Simulation summary

formula  space group  functional  result
tetragonal CeTl2O2F2  #139  r2SCAN  volume per atom 19.7 Å3/atom
tetragonal IrRhFe6  #123  r2SCAN  single-crystal elastic constant C11 346 GPa; single-crystal elastic constant C12 124 GPa; single-crystal elastic constant C13 166 GPa; single-crystal elastic constant C33 305 GPa; single-crystal elastic constant C44 111 GPa; single-crystal elastic constant C66 67.5 GPa
ScZr5Al6  Immm  r2SCAN  plasma energy 3.95 eV; root-mean-square Fermi velocity 4.11 ×10⁵ m/s; λ × ρ_0 13.9 ×10⁻¹⁶ Ω m²; minimum plasma frequency 3.51 eV; ħω_p (max) 4.29 eV; resistivity scaling figure of merit ρλ for the best axis 11.9 ×10⁻¹⁶ Ω m²
monoclinic VPdSe4  #8  r²SCAN+rVV10  bulk modulus 31.5 GPa
triclinic U3PbO8  #2  HSE06  highest U on-site moment magnitude within atom-centered spheres 1.69 Bohr magnetons
CaPt2AlSn  P4/nmm  r2SCAN  plasma energy 4.42 eV; root-mean-square Fermi velocity 5.16 ×10⁵ m/s; λ × ρ_0 14.3 ×10⁻¹⁶ Ω m²; minimum plasma frequency 3.26 eV; ħω_p (max) 4.90 eV; resistivity scaling figure of merit ρλ for the best axis 11.2 ×10⁻¹⁶ Ω m²
orthorhombic AlNi2YSr2O7  #46  r²SCAN+U  effective mass of electrons 1.30 m₀
triclinic CrMgLi2F6  #1  r²SCAN+U shifted to the HSE06 gap  photon energy at which the direct absorption coefficient reaches 1 μm⁻¹ 4.49 eV; calculated absorption onset relative to the band gap 0.07 eV; photon energy at which the direct absorption coefficient reaches 10 μm⁻¹ 9.53 eV; direct absorption coefficient at 589 nm 0.00 per μm; ideal solar cell efficiency η (thickness L = 0.5 μm, direct absorption) 0.0 %
triclinic C17H12MnNO4  #2  r²SCAN+rVV10 shifted to the HSE06 gap  photon energy at which the direct absorption coefficient reaches 1 μm⁻¹ 3.35 eV; calculated absorption onset relative to the band gap 0.01 eV; photon energy at which the direct absorption coefficient reaches 10 μm⁻¹ 3.40 eV; direct absorption coefficient at 589 nm 0.00 per μm; ideal solar cell efficiency η (thickness L = 0.5 μm, direct absorption) 1.7 %
KAuCO3  Ibca  r2SCAN  hull distance 0.0 meV atom⁻¹; E_coh per atom 4.76 eV/atom; mass per unit volume 5.66 g/cm³; ΔH_f (incl. SOC) -1.350 eV/atom
Sr2Np2O7  P21/m  r²SCAN+U  occupation n_6d per Np atom 1.6; band center ε_6d − E_VBM of occupied Np states -4.26 eV; occupation n_5f per Np atom 3.6; band center ε_5f − E_VBM of occupied Np states -1.93 eV; occupation n_2p per O atom 4.8; band center ε_2p − E_VBM of occupied O states -3.38 eV
tetragonal InCuPd6  #123  r2SCAN  average Bader volume of Pd 15.8 Å^3; average Bader volume of Cu 11.4 Å^3; average Bader volume of In 14.2 Å^3
tetragonal GdEu2SbO6  #87  r2SCAN  effective mass of electrons 0.43 m₀
monoclinic C21H15F2NO  #4  r²SCAN+rVV10  occupation n_2p per C atom 2.7; band center ε_2p − E_VBM of occupied C states -4.70 eV; occupation n_1s per H atom 0.7; band center ε_1s − E_VBM of occupied H states -5.49 eV; occupation n_2p per O atom 4.1; band center ε_2p − E_VBM of occupied O states -4.38 eV
tetragonal GaRh2Si  #123  r2SCAN  closest Rh–Si contact distance 2.48 Å; closest Rh–Ga contact distance 2.72 Å
orthorhombic Ga3Zn4  #71  r2SCAN  Re(ε) at 633 nm -43; imaginary part of the dielectric function at 633 nm 24